Simulation summary

With GGA-PBEsol, we obtain for N on O's site in a stack of orthorhombic Hf0.5Zr0.5O2 between W(001) electrodes (1.9 Å from the electrode's outer plane at interface 1, at a site bonded to 2 Hf + 1 W, 7.5×10¹³ per cm²) (remark: one site in one model; not checked against measurements) an E^f at E_F of the metal electrode, vs. N₂ and O₂ molecules of 2.64 eV.
With rev-vdW-DF2, we obtain for B in place of one Rh atom 4.5 Å below the stepped Rh(211) surface (B relaxes off the site) a B height above the topmost atoms of the clean surface of -5.45 Å, a B off-centering distance of 1.10 Å, a r(B–nearest Rh) of 2.06 Å, a net Bader charge of B of 0.30 e and a maximum host-atom displacement of 0.05 Å.
With r2SCAN+rVV10, we obtain for wurtzite Al₀.₇₅Sc₀.₂₅N doped with 8.33% B on the cation sites ((0001) film, -3% biaxial strain, one Al₃₂Sc₁₂B₄N₄₈ SQS, lowest-barrier unconstrained switching path found, 48 f.u.) (remark: not checked against measurements) an energy barrier to polarisation reversal, ΔE_b of 55.5 meV per formula unit.
With r2SCAN+rVV10, we obtain for the reaction GeH4(g) → GeH3* + H* (dissociative adsorption; GeH3 goes to the Ge atom and H to the Si atom) at two neighbouring rebonded atoms at a step's foot (bare Si and bare Ge) on otherwise H-covered Si(001)-2×1 with rebonded SB steps (4.73 nm² cell) a r(Ge-Ge), bond formed, in the product geometry of 2.43 Å and a H-Si bond length of the newly formed bond in the product of 1.49 Å.